Simulation summary

[RPBE on rescaled rev-vdW-DF2 geometries] interstitial hydrogen in the subsurface region of stepped Ru(10-15), the most weakly bound atom of an adsorbed layer of 9.9 H atoms/nm² (10 per cell), with the others left on the surface, most stable site 2.15 to 4.3 Å deep (remark: the same calculation in rev-vdW-DF2 missed its lab check on pure metals): energy with respect to surface-adsorbed H = 0.69 eV
[r2SCAN+rVV10//rev-vdW-DF2] the reaction Hf(CH3O)(MeCp)2(CH3)(g) + SiH2Cl2(g) → HfSi(s) + 2 cyclo[C(CH2)CHCHCHCH](g) + HCHO(g) + H2(g) + CH4(g) + 2 HCl(g) (remark: this method missed its lab check, putting depositions too far uphill): electronic energy change of the reaction, ΔE = 7.21 eV, ΔrG at 200 °C, pi = 1 bar for every gas = 3.46 eV, ΔrG at 300 °C, pi = 1 bar for every gas = 2.78 eV, ΔrG at 400 °C, pi = 1 bar for every gas = 2.10 eV
[r2SCAN+rVV10] bare (111)-oriented Ir, band of the C-C stretch of CH bonded to two C and Ir (mixed with the bend of CH bonded to two C and Ir; the highest in wavenumber of 3 such; one mode per cell) at the reacting site after the step RuCp2 → Ru(C5H5)* + C5H5*, 1.0 nm² cell (remark: not checked against measurements; the product may have lower forms): infrared band strength per cell for out-of-plane polarisation = 0.4 km/mol
[PBEsol on HSE06 geometries] β-Si3N4 [P6_3/m], silicon-oxygen pair (SiN–ON), charge -1, spin 1/2, on the N site with 3 Si at a mean 1.74 Å and the N site with 3 Si at a mean 1.74 Å, about C1 symmetry, nucleus: Si with 3 Si at 2.17 to 2.19 Å, part of the defect, 2.54 Å from the atom with the most spin (remark: the isotropic part lacks core polarization): Si-29 contact hyperfine constant = -133 MHz, b(²⁹Si) (A∥ = a + 2b) = 4.39 MHz
[r2SCAN+rVV10] hydroxyl-terminated α-Al2O3(0001) (15.3 μ-OH/nm²), band of the O-H stretch of hydrogen-bonded OH bonded to two Al and Ti (the higher in wavenumber of 2 such; one mode per cell) at the reacting site after the step O-SiMe3* + TiCl4 → O-TiCl3* + SiMe3Cl (earlier: SiMe3(NMe2) binds at O-H and loses NMe2 as HNMe2), 1.4 nm² cell (remark: the product may have lower forms): average bond length for the stretching mode = 0.975 angstrom, Cartesian force constant of the bonded pair projected onto the bond axis = 42.1 eV/Å², H···O H-bond distance = 1.90 angstrom
[RPBE at r2SCAN's lattice] hexagonal GaN, silicon-cadmium pair (SiGa–CdGa), charge 0, C1 symmetry, local vibrational mode: the 2nd highest of 10 found about its light atoms, mainly a stretch of N-Si (remark: the defect has a further local mode, which wasn't calculated; may lie within the host's longitudinal optical band): harmonic vibrational frequency = 777 cm^-1
[binary-encounter-Bethe (BEB) theory on G0W0 levels//ωB97X-D3(BJ)] gaseous TaClBr3, name: tribromochlorotantalum (remark: not checked against measurements): total electron-impact ionization cross section at 8 eV = 0.0879 Å², total electron-impact ionization cross section at 10 eV = 0.339 Å², total electron-impact ionization cross section at 12 eV = 0.949 Å², total electron-impact ionization cross section at 15 eV = 4.39 Å², total electron-impact ionization cross section at 20 eV = 9.84 Å², total electron-impact ionization cross section at 30 eV = 16.2 Å²
[r2SCAN+rVV10] polar Pca2₁ phase of HfO2 with 6.25 cat.% Ca and 12.5 cat.% Ta, stress-free, one quasi-random Hf26Ta4Ca2O64 cell (remark: not checked against measurements): unit-cell dimension a = 5.237 angstrom, b-axis lattice constant = 5.015 angstrom, unit-cell dimension along the c axis = 5.052 angstrom
[G0W0@ωB97X-D3(BJ)//ωB97X-D3(BJ)] gaseous Sc(iPr)Cl2, name: dichloro(isopropyl)scandium (remark: not checked against measurements): vertical ionization energy from occupied level 7 (counted from the HOMO, degenerate levels as one) = 12.9 eV, vertical ionization energy from occupied level 8 (counted from the HOMO, degenerate levels as one) = 14.4 eV, vertical ionization energy from occupied level 9 (counted from the HOMO, degenerate levels as one) = 14.9 eV, vertical ionization energy from occupied level 10 (counted from the HOMO, degenerate levels as one) = 15.8 eV, vertical ionization energy from occupied level 11 (counted from the HOMO, degenerate levels as one) = 16.2 eV, vertical ionization energy from occupied level 12 (counted from the HOMO, degenerate levels as one) = 19.4 eV
[HSE06 hybrid DFT] O interstitial near the amorphous La2O3/amorphous SiO2 interface, 2.7 Å into the amorphous La2O3 from interface 1, bonded to 2 La + 1 O at charge 0, bonded to 3 La + 1 Si at charge -2 (remark: one site in one model; a metastable level; includes a wider rearrangement of the stack; the defect moves or rebonds away from this site; not converged with the cell's size; this method missed its lab check; includes rebonding): vertical defect level above the valence band edge of amorphous La2O3, charge state -1 to -2 = 2.94 eV, reorganization energy in the final charge state, q = -1 → -2 = 1.73 eV, mass-weighted displacement ΔQ between charge states -1 and -2 = 6.9 amu^½ Å
[optB88-vdW//rev-vdW-DF2] Mo(acac)3* → Mo(acac)2* + acac* step on molybdenum (110) bearing 1.1 adsorbed acetylacetonate per nm², 1.75 nm² cell, acac: acetylacetonate (remark: the same calculation in rev-vdW-DF2 missed its lab check on clean surfaces' barriers; the layer rearranges into a higher form than its reference, and a lower one may exist; the barrier may be far too high, as the path may not begin at the reactant's lowest pose; close to its periodic image, so may depend on the cell's size; the search may have missed a lower arrangement of the layer; no saddle, and the path may rise further): energy of the highest point on the proposed path relative to the adsorbed reactant = 0.53 eV
[r2SCAN ΔSCF on HSE06 geometries] (0001) GaN capped with Al2SiO5, N atom (bonded to 1 Ge at 1.92 Å and 3 Ga at 1.96 to 2.02 Å; bonded to the added Ge; 1.5 Å into the GaN from the interface at the Ga face (0001) of GaN) at a Ga dangling bond (backed by three N) with Ge in place of the Ga (charge +1; spin moment 1 μB; 0.9 Å into the GaN from the interface at the Ga face (0001) of GaN) in a stack (remark: atoms' shifts narrowly missed their lab check; one small model of the interface; the mean of any spin-split line): N 1s XPS chemical shift relative to the average binding energy inside defect-free GaN = 1.01 eV
[optB88-vdW//rev-vdW-DF2] SiH4* → SiH3* + H* on NiSi(111) (Ni/Si-terminated) with 1.9 nm⁻² of preadsorbed N,N'-dimethylacetamidinate, 1.54 nm² cell, Me-amd: N,N'-dimethylacetamidinate (remark: the same calculation in rev-vdW-DF2 missed its lab check on clean surfaces' barriers; an adsorbed state may be short-lived; the search may have missed a lower arrangement of the layer): activation energy from the adsorbed reactant = 0.54 eV
[RPBE//rev-vdW-DF2] reaction Al(acac)I* → AlI* + acac* on Al/Cu-terminated η2-CuAl(001) (axes b < c < a), acac: acetylacetonate (remark: this method puts whole depositions too far uphill): reaction energy with each species adsorbed separately = 0.63 eV
[r2SCAN meta-GGA] La atom inserted into amorphous MgAl2O4, charge +3, Fermi level at mid-gap, mean over cells' lowest sites (remark: not checked against measurements; a learned potential made the glass): E_sol vs. bulk La = -3.18 eV, solution energy relative to a free La atom = -7.10 eV
[DFT (PBEsol)] H-saturated Ge(100)-2×1 (two H per dimer, one on each Ge), band of the Ge-N stretch of N bonded to two C and Ge (mixed with the motion of the slab's own bonds; the lower in wavenumber of 2 such; one mode per cell) at the reacting site after the step Ge-H* + Hf(NEtMe)4 → Ge-NEtMe* + HfH(NEtMe)3, 1.3 nm² cell (remark: not checked against measurements; the product may have lower forms; rough, from few k-points): IR intensity per cell summed over both in-plane directions = 5.1 km/mol